* Hf2FeGe (Cmcm): PBEsol crystallographic density D$_x$ 12.31 g/cm^3, mean distance to the closest neighbouring atom 2.610 Å, a 3.327 Å, length of lattice vector b 19.08 Å, c lattice constant 4.127 Å, avg. NN distance at the Ge site (2 neighbors) 2.512 Å
* trigonal BaPdBiO$_6$ (P312, #149): SevenNet-0 (machine-learned potential) (remark: without LO-TO splitting) highest-frequency Γ mode without LO–TO splitting 568 cm-1